Simulation summary

When the gas-phase dissociative ionization e⁻ + AlMe(hfac) → AlMe + hfac⁺ (rearranged) + 2 e⁻ (hfac: hexafluoroacetylacetonato) is calculated with PBE0-D3(BJ)//ωB97X-D3(BJ) (remark: not checked against measurements), the 0 K thermochemical limit for the reaction is 15.35 eV.

We ran RPBE on substitutional P in Rh (rhodium) (remark: the same calculation in PBEsol missed its lab check) and found that its diagonal component of the isotropic elastic dipole tensor, P$_{11}$ = P$_{22}$ = P$_{33}$ (positive for lattice expansion) is -2.9 eV.

We ran BEEF-vdW on rescaled rev-vdW-DF2 geometries on substitutional N at the Co site 3.0 Å below the Co/Si-terminated CoSi(100) surface (nitrogen relaxes away from the ideal site) (remark: the same calculation in rev-vdW-DF2 missed its lab check on pure metals) and found that its energy of segregation from the corresponding site 4.3 Å deep to this site (negative if favorable) is -0.41 eV.

We ran r2SCAN on cleavage on the (110) plane of PbS (lead sulfide) (Fm$\bar{3}$m) (lead and sulfur in the top layer of each fracture surface, split between planes spaced 2.11 Å apart) (remark: not checked against measurements; may depend on the slab's thickness) and found that its relaxed work of separation W$_{sep}$ in the 1×1 surface cell (both surfaces combined) is 0.773 J/m2.